compound  system  method  remark  result
amorphous SiO2 with 4.1 OH/nm²  reaction O-H* + Ru(tmm)(CO)3 → O-Ru(CO)3(tmm·H)* (Ru(tmm)(CO)3 = tricarbonyl(trimethylenemethane)ruthenium) at a full inhibitor layer of (tert-butyl)(dimethylamino)dimethylsilane (bound by SiMe2(tBu)(NMe2) + H* → SiC6H15* + C2H7N; 2.1 per nm²), at a gas pressure of 10 Pa, in a 1.45 nm² simulation cell  transition-state theory on optB88-vdW//r²SCAN+rVV10  not checked against measurements; from a constrained structure, not a true saddle; one patch of a glass that a learned potential made; the slab has a lower form; with estimated vibrations  Arrhenius activation energy Ea with the adsorbed state as initial state, T = 250 °C 1.64 eV; log10 of the rate constant from the adsorbed state in s⁻¹ at 250 °C -3.9; log10 of the backward rate constant (s⁻¹) at 250 °C 6.2; log10(r_fwd / s⁻¹) per site at 250 °C, reverse reaction neglected -9.6
bare W(110)  reaction Ta(NMe2)5 → Ta(NMe2)4* + NMe2* (Ta(NMe2)5 = pentakis(dimethylamido)tantalum) at a full inhibitor layer of acetic acid (bound by AcOH → C2H3O2* + ½ H2; 7.4 per nm²), less one molecule per cell,, 1.48 nm² cell, gas at 10 Pa  transition-state theory on r²SCAN+rVV10  not checked against measurements; from a constrained structure, not a true saddle; the inhibitors move aside, over an unknown barrier; with estimated vibrations  Arrhenius activation energy Ea with the adsorbed state as initial state, T = 250 °C 6.71 eV; lg(A/s⁻¹) for the forward reaction of the adsorbed reactant, T = 250 °C 9.6; log10 of the rate constant from the adsorbed state in s⁻¹ at 250 °C -55.1; log10 of the reaction probability per impingement at T = 250 °C -70.0
amorphous TiO2 with 4.1 OH/nm²  reaction Ru(tmm)(CO)3 → Ru(tmm)(CO)2* + CO (Ru(tmm)(CO)3 = tricarbonyl(trimethylenemethane)ruthenium) at a full inhibitor layer of acetylacetone (enol) (bound by Hacac + OH* → C5H7O2* + H2O; 2.0 per nm²), less one molecule per cell,, at a gas pressure of 10 Pa, in a 1.46 nm² simulation cell  transition-state theory on ωB97M-V//r²SCAN+rVV10  not checked against measurements; from a constrained structure, not a true saddle; one patch of a glass that a learned potential made; with estimated vibrations  Arrhenius activation energy Ea with the adsorbed state as initial state, T = 250 °C 1.93 eV; log10 of the rate constant from the adsorbed state in s⁻¹ at 250 °C -5.9; log10 of the backward rate constant (s⁻¹) at 250 °C 4.2; log10 of the reaction probability per impingement at T = 250 °C -16.3
Ru(0001) (clean surface)  reaction MoCl5 → MoCl4* + Cl*, at a gas pressure of 10 Pa, in a 1.01 nm² simulation cell  transition-state theory on r²SCAN+rVV10  this method missed its lab check on sticking probabilities  Arrhenius activation energy Ea with the adsorbed state as initial state, T = 250 °C 0.14 eV; lg(A/s⁻¹) for the forward reaction of the adsorbed reactant, T = 250 °C 12.7; log10 of the rate constant from the adsorbed state in s⁻¹ at 250 °C 11.4; log10 of the backward rate constant (s⁻¹) at 250 °C 3.4; log10 of the reaction probability per impingement at T = 250 °C 0.0
a-Si3N4 slab terminated by NH2 (4.3 nm⁻²) and NH (4.3 nm⁻²)  reaction MeSH → SMe* + H* (by S-H scission, opening one of the surface's Si-N bonds; MeSH = methanethiol), at a gas pressure of 10 Pa, in a 1.16 nm² simulation cell  transition-state theory on r²SCAN+rVV10  this method missed its lab check on sticking probabilities; its edge-sharing tetrahedra may be unusually reactive; one patch of a glass that a learned potential made; the slab has a lower form; with estimated vibrations  Arrhenius activation energy Ea with the adsorbed state as initial state, T = 250 °C 0.65 eV; lg(A/s⁻¹) for the forward reaction of the adsorbed reactant, T = 250 °C 13.1; log10 of the rate constant from the adsorbed state in s⁻¹ at 250 °C 6.9; log10 of the backward rate constant (s⁻¹) at 250 °C 7.8; log10(r_fwd / s⁻¹) per site at 250 °C, reverse reaction neglected 0.3
amorphous Al2O3 with 7.2 OH/nm²  reaction [C6H6N]* + MoOF4 → F* + [C6H6N]MoOF3 at a full inhibitor layer of aniline (bound by aniline + OH* → C6H6N* + H2O; 4.5 per nm²), less one molecule per cell,, at a gas pressure of 10 Pa, in a 1.11 nm² simulation cell  transition-state theory on rev-vdW-DF2//r²SCAN+rVV10  not checked against measurements; from a constrained structure, not a true saddle; one patch of a glass that a learned potential made; the slab has a lower form; with estimated vibrations  Arrhenius activation energy Ea with the adsorbed state as initial state, T = 400 °C 0.92 eV; log10 of the rate constant from the adsorbed state in s⁻¹ at 400 °C 6.4; log10 of the reaction probability per impingement at T = 400 °C -5.6
amorphous Ta2O5 with 4.7 OH/nm²  reaction Ru(tmm)(CO)3 → Ru(tmm)(CO)2* + CO (Ru(tmm)(CO)3 = tricarbonyl(trimethylenemethane)ruthenium) at a full inhibitor layer of acetic acid (bound by AcOH + OH* → C2H3O2* + H2O; 3.9 per nm²), at a gas pressure of 10 Pa, in a 1.27 nm² simulation cell  transition-state theory on rev-vdW-DF2//r²SCAN+rVV10  not checked against measurements; an unconfirmed saddle; one patch of a glass that a learned potential made; the reference layer relaxed to a lower form; the slab has a lower form; with estimated vibrations  Arrhenius activation energy Ea with the adsorbed state as initial state, T = 250 °C 1.79 eV; log10 of the rate constant from the adsorbed state in s⁻¹ at 250 °C -4.0; log10 of the backward rate constant (s⁻¹) at 250 °C 8.9; log10 of the reaction probability per impingement at T = 250 °C -16.4
Pt(111) (clean surface)  reaction MoCp2H2 → C10H11Mo* + H* (by C-H scission; MoCp2H2 = bis(cyclopentadienyl)dihydridomolybdenum), at a gas pressure of 10 Pa, in a 1.07 nm² simulation cell  transition-state theory on optB88-vdW//r²SCAN+rVV10  r2SCAN+rVV10 missed its lab check on sticking probabilities; its electronic state is in doubt; the adsorbed molecule has a nearly broken bond; with estimated vibrations  Arrhenius activation energy Ea with the adsorbed state as initial state, T = 250 °C 0.64 eV; log10 of the rate constant from the adsorbed state in s⁻¹ at 250 °C 7.5
Mo(110) (clean surface)  reaction Si(NCO)4 → Si(NCO)3* + NCO*, at a gas pressure of 10 Pa, in a 1.12 nm² simulation cell  transition-state theory on optB88-vdW//r²SCAN+rVV10  r2SCAN+rVV10 missed its lab check on sticking probabilities  Arrhenius activation energy Ea with the adsorbed state as initial state, T = 250 °C 0.94 eV; log10 of the rate constant from the adsorbed state in s⁻¹ at 250 °C 4.5; log10 of the backward rate constant (s⁻¹) at 250 °C 5.5; log10(r_fwd / s⁻¹) per site at 250 °C, reverse reaction neglected 4.0
model Ru native oxide: disordered RuO2 overlayer on Ru(0001), 3.8 OH per nm²  reaction MoCl5 → MoCl4* + Cl* at a full inhibitor layer of (dimethylamino)trimethylsilane (bound by SiMe3(NMe2) + H* → SiC3H9* + C2H7N; 2.5 per nm²), less one molecule per cell,, at a gas pressure of 10 Pa, in a 1.57 nm² simulation cell  transition-state theory on r²SCAN+rVV10  not checked against measurements; one patch of a glass that a learned potential made; with estimated vibrations  Arrhenius activation energy Ea with the adsorbed state as initial state, T = 400 °C 0.18 eV; lg(A/s⁻¹) for the forward reaction of the adsorbed reactant, T = 400 °C 13.2; log10 of the rate constant from the adsorbed state in s⁻¹ at 400 °C 11.9; log10 of the backward rate constant (s⁻¹) at 400 °C 12.1; log10(r_fwd / s⁻¹) per site at 400 °C, reverse reaction neglected 4.1
amorphous HfO2 with 6.7 OH/nm²  reaction [C5H13O2Si]* + Hf(MeCp)2Me(OMe) → Me* + [C5H13O2Si]Hf(MeCp)2(OMe)* (Hf(MeCp)2Me(OMe) = methoxo(methyl)bis(methylcyclopentadienyl)hafnium) at a full inhibitor layer of trimethoxy(propyl)silane (bound by Si(nPr)(OMe)3 + H* → SiC5H13O2* + CH4O; 2.5 per nm²), at a gas pressure of 10 Pa, in a 1.19 nm² simulation cell  transition-state theory on HSE06-D3(BJ)//r²SCAN+rVV10  not checked against measurements; from a constrained structure, not a true saddle; one patch of a glass that a learned potential made; with estimated vibrations  Arrhenius activation energy Ea with the adsorbed state as initial state, T = 250 °C 3.43 eV; log10 of the rate constant from the adsorbed state in s⁻¹ at 250 °C -22.2; log10 of the reaction probability per impingement at T = 250 °C -33.9
clean TiN(100)  reaction MoO2Cl2 → MoO2Cl* + Cl* at a full inhibitor layer of HCOOH (bound by HCOOH → CHO2* + ½ H2; 5.6 per nm²), less one molecule per cell,, at a gas pressure of 10 Pa, in a 1.78 nm² simulation cell  transition-state theory on r²SCAN+rVV10  not checked against measurements; from a constrained structure, not a true saddle; with estimated vibrations  Arrhenius activation energy Ea with the adsorbed state as initial state, T = 400 °C 0.24 eV; lg(A/s⁻¹) for the forward reaction of the adsorbed reactant, T = 400 °C 13.2; log10 of the rate constant from the adsorbed state in s⁻¹ at 400 °C 11.5; log10 of the backward rate constant (s⁻¹) at 400 °C 12.1; log10(r_fwd / s⁻¹) per site at 400 °C, reverse reaction neglected 4.2